Computed values

[transition-state theory on r2SCAN+rVV10] O-precovered Ru(0001) (θ = 0.25 ML, hcp hollows, 2×2 structure), reaction Ru(EtCp)2 → C14H17Ru* + H* (by C-H scission, with the H going to the surface's O; Ru(EtCp)2 = bis(ethylcyclopentadienyl)ruthenium) at a full inhibitor layer of butanethiol (bound by BuSH → C4H9S* + ½ H2; 5.7 per nm²), less one molecule per cell,, 1.76 nm² cell, gas at 10 Pa (remark: not checked against measurements; from a constrained structure, not a true saddle; the final products' energy is unknown; the inhibitors move aside, over an unknown barrier; the reference layer relaxed to a lower form; with estimated vibrations): log10(net TOF / s⁻¹) at 150 °C, without competing reactions = -35.2, log10(net TOF / s⁻¹) at 250 °C, without competing reactions = -28.7, log10(net TOF / s⁻¹) at 350 °C, without competing reactions = -24.2
[transition-state theory on rev-vdW-DF2//r2SCAN+rVV10] bare TiN(100), reaction Mn(iPr-amd)2 → Mn(iPr-amd)* + iPr-amd* (Mn(iPr-amd)2 = bis(N,N'-diisopropylacetamidinato)manganese) at a full inhibitor layer of aniline (bound by aniline → C6H6N* + ½ H2; 4.5 per nm²), 1.78 nm² cell, gas at 10 Pa (remark: not checked against measurements; a structure isn't fully relaxed; a surface atom is drawn up, over an unknown barrier; from a constrained structure, not a true saddle; the final products' energy is unknown; with estimated vibrations): log10(net TOF / s⁻¹) at 150 °C, without competing reactions = -89.9, log10(net TOF / s⁻¹) at 250 °C, without competing reactions = -73.6, log10(net TOF / s⁻¹) at 350 °C, without competing reactions = -62.6
[transition-state theory on rev-vdW-DF2//r2SCAN+rVV10] bare tungsten(110), reaction Hf(NMe2)4 → Hf(NMe2)3* + NMe2* (Hf(NMe2)4 = tetrakis(dimethylamido)hafnium) at a full inhibitor layer of aniline (bound by aniline → C6H6N* + ½ H2; 2.7 per nm²), 1.48 nm² cell, gas at 10 Pa (remark: not checked against measurements; the inhibitors move aside, over an unknown barrier; the product can fall back, so it assumes a further step that takes 1 s; with estimated vibrations): log10(net TOF / s⁻¹) at 150 °C, without competing reactions = -19.1, log10(net TOF / s⁻¹) at 250 °C, without competing reactions = -17.8, log10(net TOF / s⁻¹) at 350 °C, without competing reactions = -18.0
[transition-state theory on r2SCAN+rVV10] amorphous SiO2 with 4.1 OH per nm², reaction [C6H5O]* + Ru(EtCp)2 → EtCp* + [C6H5O]Ru(EtCp) (Ru(EtCp)2 = bis(ethylcyclopentadienyl)ruthenium) at a full inhibitor layer of phenol (bound by phenol + OH* → C6H5O* + H2O; 4.1 per nm²), 1.45 nm² cell, gas at 10 Pa (remark: not checked against measurements; from a constrained structure, not a true saddle; one patch of a glass that a learned potential made; the final products' energy is unknown; the slab has a lower form; with estimated vibrations): log10(net TOF / s⁻¹) at 150 °C, without competing reactions = -61.4, log10(net TOF / s⁻¹) at 250 °C, without competing reactions = -50.3, log10(net TOF / s⁻¹) at 350 °C, without competing reactions = -42.7
[transition-state theory on rev-vdW-DF2//r2SCAN+rVV10] amorphous HfO₂ with 6.7 OH per 100 Å² of surface, reaction HfCl4 → HfCl3* + Cl* at a full inhibitor layer of butyl(dimethylamino)dimethylsilane (bound by SiMe2(nBu)(NMe2) + H* → SiC6H15* + C2H7N; 2.5 per nm²), less one molecule per cell,, 1.19 nm² cell, gas at 10 Pa (remark: not checked against measurements; an unconfirmed saddle; one patch of a glass that a learned potential made; the product can fall back, so it assumes a further step that takes 1 s; with estimated vibrations): log10(net TOF / s⁻¹) at 150 °C, without competing reactions = -7.2, log10(net TOF / s⁻¹) at 250 °C, without competing reactions = -6.3, log10(net TOF / s⁻¹) at 350 °C, without competing reactions = -7.3
[transition-state theory on optB88-vdW//r2SCAN+rVV10] bare copper(111), reaction [C6H5N]H* + Cu(hfac)2 → [C6H5N]Cu(hfac)* + Hhfac (Cu(hfac)2 = bis(hexafluoroacetylacetonato)copper) at a full inhibitor layer of aniline (bound by aniline → C6H6N* + ½ H2; 5.4 per nm²), 1.48 nm² cell, gas at 10 Pa (remark: not checked against measurements; a lower path may exist; crowded by its periodic images; from a constrained structure, not a true saddle; the final products' energy is unknown; with estimated vibrations): log10(net TOF / s⁻¹) at 150 °C, without competing reactions = -61.0, log10(net TOF / s⁻¹) at 250 °C, without competing reactions = -48.8, log10(net TOF / s⁻¹) at 350 °C, without competing reactions = -41.1
[transition-state theory on rev-vdW-DF2//r2SCAN+rVV10] model ruthenium native oxide, disordered RuO₂ on Ru(0001), OH density 3.8 per nm², reaction [C5H7O2]* + Ru(EtCp)2 → EtCp* + [C5H7O2]Ru(EtCp)* (Ru(EtCp)2 = bis(ethylcyclopentadienyl)ruthenium) at a full inhibitor layer of acetylacetone (enol) (bound by Hacac + OH* → C5H7O2* + H2O; 2.5 per nm²), less one molecule per cell,, 1.57 nm² cell, gas at 10 Pa (remark: not checked against measurements; from a constrained structure, not a true saddle; its electronic state is in doubt; one patch of a glass that a learned potential made; the final products' energy is unknown; with estimated vibrations): log10(net TOF / s⁻¹) at 150 °C, without competing reactions = -32.7, log10(net TOF / s⁻¹) at 250 °C, without competing reactions = -26.6, log10(net TOF / s⁻¹) at 350 °C, without competing reactions = -22.5
[transition-state theory on rev-vdW-DF2//r2SCAN+rVV10] amorphous Al₂O₃ with 7.2 OH per 100 Å² of surface, reaction O-H* + MoCl5 → O-MoCl4* + HCl at a full inhibitor layer of benzoic acid (bound by PhCOOH + OH* → C7H5O2* + H2O; 4.5 per nm²), 1.11 nm² cell, gas at 10 Pa (remark: not checked against measurements; from a constrained structure, not a true saddle; one patch of a glass that a learned potential made; the final products' energy is unknown; the slab has a lower form; with estimated vibrations): log10(net TOF / s⁻¹) at 250 °C, without competing reactions = -45.0, log10(net TOF / s⁻¹) at 400 °C, without competing reactions = -35.5, log10(net TOF / s⁻¹) at 550 °C, without competing reactions = -29.4
[transition-state theory on rev-vdW-DF2//r2SCAN+rVV10] amorphous Si₃N₄ with F and NH surface densities of 4.3 and 4.3 nm⁻², respectively, reaction N-H* + Mo(PhEt)2 → N-Mo(PhEt)(PhEt·H)* (Mo(PhEt)2 = bis(ethylbenzene)molybdenum), 1.16 nm² cell, gas at 10 Pa (remark: this method missed its lab check on sticking probabilities; a lower path may exist; a structure isn't fully relaxed; crowded by its periodic images; its edge-sharing tetrahedra may be unusually reactive; one patch of a glass that a learned potential made; the product can fall back, so it assumes a further step that takes 1 s; the slab has a lower form; with estimated vibrations): log10(net TOF / s⁻¹) at 150 °C, without competing reactions = -20.7, log10(net TOF / s⁻¹) at 250 °C, without competing reactions = -19.8, log10(net TOF / s⁻¹) at 350 °C, without competing reactions = -19.2, log10(net TOF / s⁻¹) at 450 °C, without competing reactions = -18.7
[transition-state theory on r2SCAN+rVV10] amorphous Ta2O5 with 4.7 OH per nm², carrying the product of O-H* + Ru(acac)2(CO)2 → O-Ru(acac)(CO)2* + Hacac, reaction Ru(acac)(CO)2* + H2 → RuH(CO)2* + Hacac, 1.27 nm² cell, gas at 10 Pa (remark: not checked against measurements; a lower path may exist; one patch of a glass that a learned potential made; the precursor's own reaction is doubtful; the reference surface relaxed to a lower form; the slab has a lower form): log10(net TOF / s⁻¹) at 150 °C, without competing reactions = -16.5, log10(net TOF / s⁻¹) at 250 °C, without competing reactions = -12.8, log10(net TOF / s⁻¹) at 350 °C, without competing reactions = -10.2, log10(net TOF / s⁻¹) at 450 °C, without competing reactions = -8.3
[transition-state theory on optB88-vdW//r2SCAN+rVV10] bare molybdenum(110), reaction [C4H9S]* + Mo(CO)6 → [C4H9S]Mo(CO)5* + CO at a full inhibitor layer of butanethiol (bound by BuSH → C4H9S* + ½ H2; 5.9 per nm²), 1.54 nm² cell, gas at 10 Pa (remark: not checked against measurements; a structure isn't fully relaxed; from a constrained structure, not a true saddle; the final products' energy is unknown; with estimated vibrations): log10(net TOF / s⁻¹) at 150 °C, without competing reactions = -62.5, log10(net TOF / s⁻¹) at 250 °C, without competing reactions = -51.0, log10(net TOF / s⁻¹) at 350 °C, without competing reactions = -43.1
[transition-state theory on HSE06-D3(BJ)//r2SCAN+rVV10] w-CoO(0001) with a bridging OH density of 5.7 × 10¹⁴ cm⁻² (Co native oxide model), reaction Ru(tmm)(CO)3 → Ru(tmm)(CO)2* + CO (Ru(tmm)(CO)3 = tricarbonyl(trimethylenemethane)ruthenium) at a full inhibitor layer of (dimethylamino)trimethylsilane (bound by SiMe3(NMe2) + H* → SiC3H9* + C2H7N; 2.8 per nm²), 1.40 nm² cell, gas at 10 Pa (remark: not checked against measurements; from a constrained structure, not a true saddle; the final products' energy is unknown; with estimated vibrations): log10(net TOF / s⁻¹) at 150 °C, without competing reactions = -50.2, log10(net TOF / s⁻¹) at 250 °C, without competing reactions = -40.8, log10(net TOF / s⁻¹) at 350 °C, without competing reactions = -34.3